DFT results

otherwise Cl-terminated Ge(001)-(2×1), reaction C2H2(g) → C2H2* (addition to dangling bonds; one C atom bonds to each site) at the two atoms of one dimer (bare Ge and bare Ge), A = 2.56 nm² per surface cell by RPBE//r²SCAN+rVV10 (remark: r2SCAN+rVV10 missed its lab check on barriers) -> activation barrier (from the adsorbed state) 0.21 eV, transition-state energy (relative to the separated reactants) -0.02 eV, reverse barrier 1.34 eV
NH₂/OH/NH-terminated a-Si₂N₂O (1.7, 3.4 and 3.4 groups/nm², respectively), etch step (*NH)2(*O)Si(OH) + H2O(g) + H2O(g) → (*NH)(*O)Si(OH)2 + *NH2 + H2O(g) (H2O breaking the Si-N back bond, with a second H2O as the proton's relay), at the silicon atom that originally has 1.62 and 1.66 Å Si-O bonds and 1.70 and 1.73 Å Si-N bonds, losing the 1.73 Å bond, 1.18 nm² per cell by RPBE//r²SCAN+rVV10 (remark: r2SCAN+rVV10 missed its lab check on barriers; its edge-sharing tetrahedra may be unusually reactive; one patch of a glass that a learned potential made; one site of one small amorphous model; the surface is metastable, as it has a lower form) -> activation barrier (from the adsorbed state) 1.78 eV, transition-state energy (relative to the separated reactants) 1.13 eV, reverse barrier (from the adsorbed products) 1.45 eV
BPSG with an atomic ratio B:P:Si = 3:2:14 (modeled as Si₂₈B₆P₄O₇₅), reaction Si-O + CH3OH → Si-OCH3 + H-O of one molecule with one Si-O bond, for a single site chosen for its low-energy transition state, bond length 1.66 Å, the Si under attack bound to 4 O and the departing O to 1 P and 1 Si at 123° to that bond by r²SCAN on r²SCAN+rVV10 geometries (remark: barely checked against measurements; the glass is a bond-switching model; other bonds change too; probably about 0.2 eV too low, to judge by coupled cluster on molecules; a higher saddle may lie on the way) -> activation barrier (from the molecule's lowest state beside the bond) 0.66 eV
β-Si₃N₄(0001) slab with 6.0 NH₂ and 6.0 NH surface sites per nm², reaction N-H* + N-Ti(OiPr)3* → (N)2Ti(OiPr)2* + iPrOH (later ligand exchange; following N-H* + Ti(OiPr)4 → N-Ti(OiPr)3* + iPrOH; the grafted Ti is bonded to one NH of the surface), in-plane supercell area of 1.50 nm² by HSE06-D3(BJ)//r²SCAN+rVV10 with a ωB97M-V cluster correction (remark: r2SCAN+rVV10 missed its lab check on barriers; may be largely strain) -> activation barrier 1.17 eV, reverse barrier (from the adsorbed products) 0.25 eV, overall barrier (largest rise from any state to a later one, desorption included) 1.50 eV
α-cristobalite SiO₂(101) surface with a coverage of 4.9 F/nm², etch step (*O)2SiF2 + CF3(g) → (*O)SiF2(CF3) + *O• (CF3• breaking the Si-O back bond, from the Si side; once the site has reacted with 1 HF), simulation cell of 1.63 nm² by r²SCAN+rVV10 (remark: this method missed its lab check on barriers; a lower path may exist; semilocal DFT tends to lower or remove radicals' barriers) -> activation barrier (from the adsorbed state) 2.64 eV, transition-state energy (relative to the separated reactants) 2.44 eV, reverse barrier 0.25 eV, overall barrier (largest rise from any state to a later one) 2.64 eV
bare (110)-oriented In₀.₅Ga₀.₅As substrate, etch step *AsH2 + *AsH → *As + AsH3(g) (AsH3 forming from AsH2 and a neighbouring AsH; once the site has reacted with 3 HCl), simulation cell of 1.46 nm² by RPBE//r²SCAN+rVV10 (remark: not checked against measurements; a higher saddle may lie on the way; the alloy is an ordered stand-in; the initial surface may have a lower form; the saddle covers only a later part of the step) -> activation barrier 1.08 eV
otherwise clean GaN(10-10), reaction N2H4(g) + CH3* → N2H3* + CH4(g) (exchange with a surface group; the molecule's H atom bonds to the surface group's C atom, and the rest of the molecule stays on the surface) at a surface Ga atom, a neighbouring N bears H, 1.32 nm² cell by RPBE//r²SCAN+rVV10 (remark: not checked against measurements) -> activation barrier (from the adsorbed state) 1.83 eV, transition-state energy (relative to the separated reactants) 0.63 eV, reverse barrier (from the adsorbed products) 0.98 eV
Si(100)-(2×1), with one NH2 and one H on each dimer, and every NH2 on the same side of the row, etch step (*Si)2(*SiH)Si(NH2) + HBr(g) → (*Si)2(*SiH)SiBr + NH3(g) (HBr replacing NH2), 1.18 nm² cell by HSE06-D3(BJ)//r²SCAN+rVV10 with a ωB97M-V cluster correction (remark: r2SCAN+rVV10 missed its lab check on barriers; a higher saddle may lie on the way; a lower path may exist; the saddle covers only a later part of the step) -> activation barrier (from the adsorbed state) 0.45 eV, transition-state energy (relative to the separated reactants) -0.57 eV
InGaZnO₄ (amorphous, OH coverage 6.9 nm⁻²), reaction O-H* + SiCl4 → O-SiCl3* + HCl (first ligand exchange), in-plane supercell area of 1.16 nm² by HSE06-D3(BJ)//r²SCAN+rVV10 (remark: r2SCAN+rVV10 missed its lab check on barriers; a higher saddle may lie on the way; one patch of a glass that a learned potential made) -> activation barrier (from the adsorbed state) 0.80 eV, transition-state energy (relative to the separated reactants) -0.42 eV, reverse barrier (from the adsorbed products) 0.94 eV, overall barrier (largest rise from any state to a later one, desorption included) 0.80 eV
Hf₂Si₂O₅N₂ in the amorphous state, reaction Hf-O + H2 → Hf-H + H-O of one molecule with one Hf-O bond, single representative site, Hf-O length 2.11 Å, attacked Hf coordination 4 O + 2 N, leaving O coordination 1 Si + 2 Hf, angles at O of 97 and 100 deg to the bond by rev-vdW-DF2 on r²SCAN+rVV10 geometries (remark: barely checked against measurements; a learned potential made the glass; other bonds change too; probably about 0.2 eV too low, to judge by coupled cluster on molecules; the search is unsure in glasses with a metal; includes the molecule's move from another atom, where it may react more easily) -> activation barrier (from the molecule's lowest state beside the bond) 2.02 eV
diamond(001)-2×1, otherwise covered with H, reaction NH2* → NH* + H* (decomposition of an adsorbed fragment; the group's H moves to a surface C atom that is bonded to its site) at the two atoms of one dimer (C-NH2 and bare C), A = 1.01 nm² per surface cell by ωB97M-V//r²SCAN+rVV10 (remark: r2SCAN+rVV10 missed its lab check on barriers) -> activation barrier (from the start of the path) 1.67 eV, reverse barrier 1.94 eV
SnO₂ (rutile, P4₂/mnm, clean (110) surface), ligand transfer O* + Hacnac → O-H* + acnac* (acnac = 4-iminopent-2-en-2-olate), which hands acnac to a top Sn atom (originally bonded to 5 O), surface area of 1.29 nm² per cell by rev-vdW-DF2//r²SCAN+rVV10 (remark: not checked against measurements; sensitive to the slab's thickness) -> activation barrier (from the adsorbed state) 0.24 eV, transition-state energy (relative to the separated reactants) -2.02 eV, reverse barrier 0.39 eV